Calculated properties

Calculations on a loss peak (mostly the O-H stretch of OH bonded to two Hf) in the infrared difference spectrum (after less before, reacting groups only, field normal to the surface, 20 cm-1 line width) of the step O-H* + O-HfCl3* → (O)2HfCl2* + HCl (earlier: HfCl4 binds at O-H and loses Cl as HCl; one surface proton had also moved) on hydroxylated monoclinic HfO$_{2}$(001) slab carrying 7.6 bridging OH groups per square nanometer (1.1 nm² surface cell) with r²SCAN+rVV10 (remark: not checked against measurements; the product may have lower forms) yield an I$_{IR}$ lost per cell (one line of equal height) of 14 km/mol.
Calculations on a loss peak (mostly the scissor of NH2 bonded to Si) in the infrared difference spectrum (after less before, reacting groups only, field normal to the surface, 20 cm-1 line width) of the step Ru(dmbd)(CO)3 → Ru(dmbd)(CO)2* + CO (dmbd = 2,3-dimethylbutadiene) on NH$_{2}$/NH-terminated β-Si$_{3}$N$_{4}$(0001) (6.0 NH$_{2}$ nm⁻², 6.0 NH nm⁻²) (1.5 nm² surface cell) with r²SCAN+rVV10 (remark: not checked against measurements; the product may have lower forms) yield an I$_{IR}$ lost per cell (one line of equal height) of 98 km/mol.